DFT results

compound  space group  case  method  cleaving energy [J m⁻²]
Nb2CSTe  P3m1  2D sheet, 3-layer  SevenNet-l3i5+D3(BJ) (machine-learned potential)  0.66